First-principles data

Calculations on TiFeCuAl [F$\bar{4}$3m, #216] with HSE06 yield a DOS within ~0.2 eV of E$_{F}$ of 0.566 states/eV per atom and a mean Fermi velocity ⟨v$_{F}$⟩ of 4.286 10⁵ m/s. With r2SCAN+SOC, we obtain for MgScZr2 [P4mm] a DOS within ~0.2 eV of E$_{F}$ of 1.142 states/eV per atom and a mean Fermi velocity ⟨v$_{F}$⟩ of 2.006 10⁵ m/s. With WC, we obtain for a (110) film of Ta2W (about 9 Å thick ({611} on the underlying cubic axes), with Nb for the outermost W) a DOS within ~0.2 eV of E$_{F}$ of 1.007 states/eV per atom. With GGA-PBEsol, we obtain for a (100) slab of Y$_{2}$Sb [P4/nmm, #129] (8.8 Å film) a DOS within ~0.2 eV of E$_{F}$ of 1.172 states/eV per atom. Calculations on a (100) slab of HfPTe [Immm, #71] (10.8 Å film) with LDA yield a DOS within ~0.2 eV of E$_{F}$ of 0.242 states/eV per atom. With r²SCAN, we obtain for HfPdCuIn [F$\bar{4}$3m, #216] a DOS within ~0.2 eV of E$_{F}$ of 0.362 states/eV per atom and a mean Fermi velocity ⟨v$_{F}$⟩ of 5.494 10⁵ m/s. With r2SCAN+rVV10, we obtain for a (11$\bar{2}$0) slab of LaCrAs$_{2}$ [R$\bar{3}$m, #166] (8.0 Å film) a DOS within ~0.2 eV of E$_{F}$ of 0.305 states/eV per atom, a spin polarization ratio near the Fermi energy of 57.41 % and a maximum site-projected spin moment of 3.374 μ_B. Calculations on a (10$\bar{1}$1) slab of Ni$_{3}$Si$_{4}$ [R$\bar{3}$m, #166] (9.3 Å film) with MVS yield a DOS within ~0.2 eV of E$_{F}$ of 0.406 states/eV per atom. Calculations on a (010) slab of Ga$_{5}$Ge [Cmmm, #65] (17.9 Å film) with HSE06 yield a DOS within ~0.2 eV of E$_{F}$ of 0.335 states/eV per atom. Calculations on ScZrTe [P4/nmm] with r2SCAN+SOC yield a DOS within ~0.2 eV of E$_{F}$ of 0.645 states/eV per atom. With HSE06, we obtain for the (11-20) surface of Sc2SbS [R3m] (5.6 Å film) a DOS within ~0.2 eV of E$_{F}$ of 0.495 states/eV per atom. With HSE06, we obtain for a (100) slab of Sr$_{2}$Pt$_{4}$Si$_{3}$ [I$\bar{4}$m2, #119] (6.2 Å film) a DOS within ~0.2 eV of E$_{F}$ of 0.487 states/eV per atom. Calculations on a (10$\bar{1}$1) slab of La$_{3}$Y$_{2}$ [R$\bar{3}$m, #166] (9.3 Å film) with r²SCAN yield a DOS within ~0.2 eV of E$_{F}$ of 1.625 states/eV per atom. Calculations on rhombohedral CoNiPtSi3 [R3m, #160] with r2SCAN+rVV10 yield a DOS within ~0.2 eV of E$_{F}$ of 0.477 states/eV per atom. With r²SCAN, we obtain for the (110) surface of Sr4Mg3Al [P4/mmm] (11.4 Å film) (remark: doubtful) a DOS within ~0.2 eV of E$_{F}$ of 0.964 states/eV per atom. With BLYP, we obtain for a thin film exposing the (11$\bar{2}$0) face of CoNiCu$_{3}$ (about 7 Å thick, with Ru for the outermost Co) a DOS within ~0.2 eV of E$_{F}$ of 0.801 states/eV per atom, a spin polarization ratio near the Fermi energy of -42.93 % and a maximum site-projected spin moment of 1.582 μ_B. With HSE06+D3(BJ), we obtain for a 2D slab of Sb$_{3}$Se$_{4}$ [R$\bar{3}$m, #166] (2 layers) a DOS within ~0.2 eV of E$_{F}$ of 0.352 states/eV per atom. Calculations on a (110) slab of TiIrCoSi [F$\bar{4}$3m, #216] (10.4 Å film) with GGA-PBEsol (remark: not the ground state) yield a DOS within ~0.2 eV of E$_{F}$ of 0.550 states/eV per atom, a spin polarization ratio near the Fermi energy of 21.27 % and a maximum site-projected spin moment of 1.149 μ_B. With HSE06, we obtain for RhPdAs [P-62m] a DOS within ~0.2 eV of E$_{F}$ of 0.176 states/eV per atom. Calculations on a (100) slab of Ba$_{2}$Au [I4/mcm, #140] (7.8 Å film) with GGA-PBEsol yield a DOS within ~0.2 eV of E$_{F}$ of 0.784 states/eV per atom. With HSE06, we obtain for a (100) slab of Hf$_{4}$AlP [I422, #97] (16.3 Å film) a DOS within ~0.2 eV of E$_{F}$ of 0.325 states/eV per atom. With HSE06, we obtain for PtSi2 [Pnnm] a DOS within ~0.2 eV of E$_{F}$ of 0.268 states/eV per atom. Calculations on a (10$\bar{1}$1) slab of Pt$_{7}$Ag$_{6}$ [R$\bar{3}$m, #166] (9.0 Å film) with GGA-PBEsol yield a DOS within ~0.2 eV of E$_{F}$ of 0.580 states/eV per atom. With MGGAC, we obtain for La$_{2}$IrRhB$_{2}$N$_{2}$ [P$\bar{4}$m2, #115] a DOS within ~0.2 eV of E$_{F}$ of 0.198 states/eV per atom.